Within DFT (r2SCAN), Rb$_4$CdSi$_2$O$_7$ (space group P-1) is found to have an energy separation ΔE to the next valence band of 0.25 eV.
Within r2SCAN+U, Fr$_2$MoOF$_5$ (space group I4mm) is found to have a calculated smallest valence-to-conduction band separation at the same k-point of 2.76 eV and a calculated E$_g$ (with SOC) of 2.73 eV.
full-Heusler Fe2NbGa (space group Fm-3m) was studied in DFT (r2SCAN), where its net spin moment equals 0.00 Bohr magnetons per atom.
Sc$_6$Zn$_5$ (space group Immm) was studied in DFT (r2SCAN), where its net spin moment equals 0.00 Bohr magnetons per atom.
Ag$_2$ScO$_4$ (space group C2/c) was studied in DFT (r2SCAN), where its mean atoms-in-molecules (AIM) basin volume for Ag equals 13.7 Å3, its mean atoms-in-molecules (AIM) basin volume for Sc equals 8.6 Å3 and its mean atoms-in-molecules (AIM) basin volume for O equals 11.2 Å3.
Within DFT (r2SCAN), La$_2$Cu$_3$SnGe$_4$ (space group P-4m2) is found to have a spectral width of the indefinite-permittivity range of 0.00 eV and an interband ε$_2$ averaged over 800–2500 nm of 40.
Cr$_2$B (space group C2/m) was studied in DFT (r2SCAN), where its average partial charge on chromium by Bader partitioning equals 0.54 e and its average partial charge on boron by Bader partitioning equals -1.08 e.
CuFeS$_4$ (space group P2/m) was studied in DFT (r2SCAN), where its Drude plasma energy ħΩ_p equals 2.41 eV, its rms electron group velocity at E$_F$ equals 2.97 ×10⁵ m/s, its ρλ equals 27.9 ×10⁻¹⁶ Ω m², its lowest free-carrier plasma energy equals 2.16 eV, its highest plasma frequency ω$_p$ in any direction equals 2.63 eV and its best-axis ρλ equals 24.7 ×10⁻¹⁶ Ω m².